DFT results

The reaction [C2H3O2]* + Ru(EtCp)(NC4H4) → EtCp* + [C2H3O2]Ru(NC4H4) (Ru(EtCp)(NC4H4) = (ethylcyclopentadienyl)(pyrrolyl)ruthenium) at a full inhibitor layer of acetic acid (bound by AcOH + OH* → C2H3O2* + H2O; 0.7 per nm²) on methylated amorphous SiO2 (a model of SiOCH), with 2.8 Si-CH3 and 1.4 OH per nm² (1.45 nm² cell, gas at 10 Pa) was studied in transition-state theory on rev-vdW-DF2//r2SCAN+rVV10 (remark: not checked against measurements; a higher saddle may lie on the way; from a constrained structure, not a true saddle; one patch of a glass that a learned potential made; the by-product is still bonded; the constraint may raise the top; the slab may have a lower form; with estimated vibrations), where its log10 of the net rate per site in s⁻¹, ignoring competing reactions (150 °C) equals -40.4, its log10 of the net rate per site in s⁻¹, ignoring competing reactions (250 °C) equals -33.1 and its log10 of the net rate per site in s⁻¹, ignoring competing reactions (350 °C) equals -28.1.
The reaction N-H* + MoO2Cl2 → N-MoO2Cl* + HCl at a full inhibitor layer of hexafluoroacetylacetone (enol) (bound by Hhfac + NH2* → C5HO2F6* + NH3; 1.7 per nm²) on a-Si3N4 surface bearing 4.3 NH2 groups and 4.3 NH groups per nm² (1.16 nm² cell, gas at 10 Pa) was studied in transition-state theory on r2SCAN+rVV10 (remark: not checked against measurements; its edge-sharing tetrahedra may be unusually reactive; one patch of a glass that a learned potential made; the slab has a lower form; with estimated vibrations), where its log10 of the net rate per site in s⁻¹, ignoring competing reactions (250 °C) equals -5.5, its log10 of the net rate per site in s⁻¹, ignoring competing reactions (400 °C) equals -4.5 and its log10 of the net rate per site in s⁻¹, ignoring competing reactions (550 °C) equals -3.9.
Within transition-state theory on rev-vdW-DF2//r2SCAN+rVV10, the reaction O-H* + Hf(MeCp)2Me(OMe) → O-Hf(MeCp)2(OMe)* + CH4 (Hf(MeCp)2Me(OMe) = methoxo(methyl)bis(methylcyclopentadienyl)hafnium) at a full inhibitor layer of butanethiol (bound by BuSH + OH* → C4H9S* + H2O; 3.3 per nm²) on amorphous HfO2 with 6.7 OH per nm² (1.19 nm² cell, gas at 10 Pa) (remark: not checked against measurements; a surface atom is drawn up, over an unknown barrier; an unconfirmed saddle; one patch of a glass that a learned potential made; the separated products may be too high; with estimated vibrations) is found to have a log10 of the net rate per site in s⁻¹, ignoring competing reactions (150 °C) of -26.1, a log10 of the net rate per site in s⁻¹, ignoring competing reactions (250 °C) of -22.1 and a log10 of the net rate per site in s⁻¹, ignoring competing reactions (350 °C) of -19.3.
The reaction Ru(tmm)(CO)3 → Ru(tmm)(CO)2* + CO* (Ru(tmm)(CO)3 = tricarbonyl(trimethylenemethane)ruthenium) at a full inhibitor layer of pivalic acid (bound by tBuCOOH → C5H9O2* + ½ H2; 3.8 per nm²), less one molecule per cell, on clean Ru(0001) (1.57 nm² cell, gas at 10 Pa) was studied in transition-state theory on r2SCAN+rVV10 (remark: not checked against measurements; from a constrained structure, not a true saddle; the inhibitors move aside, over an unknown barrier; the rate leaves out the wait in a deeper state, so may be far too fast; the top may be a constrained point on the way into the layer; with estimated vibrations), where its log10 of the net rate per site in s⁻¹, ignoring competing reactions (150 °C) equals -3.1, its log10 of the net rate per site in s⁻¹, ignoring competing reactions (250 °C) equals -2.8 and its log10 of the net rate per site in s⁻¹, ignoring competing reactions (350 °C) equals -2.6.
The reaction MoF6 → MoF5* + F* at a full inhibitor layer of aniline (bound by aniline → C6H6N* + ½ H2; 2.0 per nm²) on bare W(110) (1.48 nm² cell, gas at 10 Pa) was studied in transition-state theory on rev-vdW-DF2//r2SCAN+rVV10 (remark: not checked against measurements; an unconfirmed saddle; other bonds change too; with estimated vibrations), where its log10 of the net rate per site in s⁻¹, ignoring competing reactions (250 °C) equals 4.2, its log10 of the net rate per site in s⁻¹, ignoring competing reactions (400 °C) equals 4.1 and its log10 of the net rate per site in s⁻¹, ignoring competing reactions (550 °C) equals 3.8.
The reaction C8H17S* → C8H16 + SH* at a full inhibitor layer of 1-octanethiol (bound by OctSH + OH* → C8H17S* + H2O; 4.5 per nm²) on amorphous Al2O3 with 7.2 OH/nm² (1.11 nm² cell) was studied in transition-state theory on ωB97M-V//r2SCAN+rVV10 (remark: r2SCAN+rVV10 missed its lab check on layers' densities and losses; one patch of a glass that a learned potential made; the loss may only thin the layer; the slab has a lower form; with estimated vibrations), where its log10 of the net rate per site in s⁻¹, ignoring competing reactions (150 °C) equals -12.8, its log10 of the net rate per site in s⁻¹, ignoring competing reactions (250 °C) equals -7.8, its log10 of the net rate per site in s⁻¹, ignoring competing reactions (350 °C) equals -4.3 and its log10 of the net rate per site in s⁻¹, ignoring competing reactions (450 °C) equals -1.8.
The reaction C2F3O2* → CF3* + CO2 at a full inhibitor layer of CF3COOH (bound by CF3COOH → C2O2F3* + ½ H2; 6.1 per nm²) on clean Cu(111) (1.48 nm² cell) was studied in transition-state theory on rev-vdW-DF2//r2SCAN+rVV10 (remark: r2SCAN+rVV10 missed its lab check on layers' densities and losses; faster ways of decomposing weren't searched; other bonds change too; with estimated vibrations), where its log10 of the net rate per site in s⁻¹, ignoring competing reactions (150 °C) equals -18.2, its log10 of the net rate per site in s⁻¹, ignoring competing reactions (250 °C) equals -12.2, its log10 of the net rate per site in s⁻¹, ignoring competing reactions (350 °C) equals -8.1 and its log10 of the net rate per site in s⁻¹, ignoring competing reactions (450 °C) equals -5.2.